At the r2SCAN+rVV10 level, hexagonal Zr3Al3C5(0001) deposited on tetragonal InGaAs2(112) [zincblende (110)] (remark: this method failed a lab check: work of separation) shows a work of separation W_sep of 1.78 J/m2.

According to r2SCAN+rVV10, the ZrSiS–ML PdSe2 interface has an unrelaxed separation energy per unit area of 0.305 J/m2, an interface distance d of 2.995 angstrom, a contact work function of 4.873 eV and a vacuum level shift on adding the 2D layer of -0.013 eV.

At the r2SCAN with HSE06 band edges level, La3Y on amorphous HfO2 (remark: a learned potential made the glass; doubtful) shows a p-type SBH of 4.523 eV.

According to r2SCAN+rVV10 with HSE06 band edges, the cubic Cu3VS4(100)/orthorhombic Rb2Se3(010) interface has a barrier height for holes going from the film to the substrate of -0.49 eV and a barrier height for electrons going from the substrate to the film of -0.03 eV.

According to r2SCAN+rVV10 with HSE06 band edges, HfO2(111) (baddeleyite type) covered by Co(0001) has an n-type SBH of 2.01 eV.

At the r2SCAN+rVV10 level, cubic LaSe(100) deposited on cubic GaSb(100) shows a closest atomic contact across the interface of 3.15 angstrom and an interface dipole potential step ΔV of -1.73 eV.

At the r2SCAN level, the interface between Pt2Ge and AlGaN2(0001) shows an interfacial energy of 0.98 J/m2.

At the r2SCAN+rVV10 with HSE06 band edges level, the cubic MgSe2(100)/cubic YNiBi(100) interface shows a barrier height for holes going from the film to the substrate of -1.48 eV and a barrier height for electrons going from the substrate to the film of 0.97 eV.